Calculations on (cyclopentadienyl)tris(dimethylamido)hafnium adsorbed on a full inhibitor layer of hexanethiol (bound by HexSH + OH* → C6H13S* + H2O; 4.2 per nm²) on a-HfO2 with an OH site density of 6.7 sites/nm² (cell footprint 1.19 nm²) with transition-state theory on rev-vdW-DF2//r2SCAN+rVV10 (remark: not checked against measurements; one patch of a glass that a learned potential made; with estimated vibrations) yield a 150 °C rate constant for desorption as the intact molecule, as log10(k/s⁻¹) of 12.8.

With transition-state theory on HSE06-D3(BJ)//r2SCAN+rVV10, we obtain for tetrakis(dimethylamido)molybdenum adsorbed on a full inhibitor layer of bis(dimethylamino)dimethylsilane (bound by SiMe2(NMe2)2 + H* → SiC4H12N* + C2H7N; 1.8 per nm²) on a-Al2O3 with an OH site density of 7.2 sites/nm² (cell footprint 1.11 nm²) (remark: not checked against measurements; one patch of a glass that a learned potential made; the slab has a lower form; with estimated vibrations) a 150 °C rate constant for desorption as the intact molecule, as log10(k/s⁻¹) of 11.9.

Calculations on dicarbonyl(cyclopentadienyl)(ethyl)ruthenium adsorbed on a full inhibitor layer of (dimethylamino)trimethylsilane (bound by SiMe3(NMe2) + H* → SiC3H9* + C2H7N; 2.8 per nm²) on a-SiO2 with an OH site density of 4.1 sites/nm² (cell footprint 1.45 nm²) with transition-state theory on r2SCAN+rVV10 (remark: not checked against measurements; one patch of a glass that a learned potential made; the slab has a lower form; with estimated vibrations) yield a 150 °C rate constant for desorption as the intact molecule, as log10(k/s⁻¹) of 12.1.

Calculations on H2 adsorbed on a full inhibitor layer of (dimethylamino)trimethylsilane (bound by SiMe3(NMe2) + H* → SiC3H9* + C2H7N; 3.9 per nm²) on a-Ta2O5 with an OH site density of 4.7 sites/nm² (cell footprint 1.27 nm²) with transition-state theory on HSE06-D3(BJ)//r2SCAN+rVV10 (remark: r2SCAN+rVV10 missed its lab check on layers' densities and losses; one patch of a glass that a learned potential made; the slab has a lower form) yield a 150 °C rate constant for desorption as the intact molecule, as log10(k/s⁻¹) of 12.4, a 250 °C rate constant for desorption as the intact molecule, as log10(k/s⁻¹) of 12.4, a 350 °C rate constant for desorption as the intact molecule, as log10(k/s⁻¹) of 12.3 and a 450 °C rate constant for desorption as the intact molecule, as log10(k/s⁻¹) of 12.3.